Simulation summary

PBEsol gives Cu grain-boundary diffusion in the Σ = 11 (113)[1-10] symmetric tilt GB of FCC Rh (remark: the same calculation in r2SCAN missed its lab check) an energy of the substitutional Cu above the most stable state of Cu there of 0.00 eV, an energy of the pair of substitutional Cu and a vacancy on Rh sites above the most stable state of Cu there of 1.72 eV and an energy of the Cu interstitial or interstitialcy above the most stable state of Cu there of 2.82 eV. RPBE gives Cu diffusion along the Σ13 (31-40)[0001] symmetric tilt grain boundary in hcp Ru (remark: the same calculation in r2SCAN missed its lab check) an energy of the substitutional Cu above the most stable state of Cu there of 0.00 eV, an energy of the pair of substitutional Cu and a vacancy on Ru sites above the most stable state of Cu there of 1.11 eV and an energy of the Cu interstitial or interstitialcy above the most stable state of Cu there of 1.44 eV.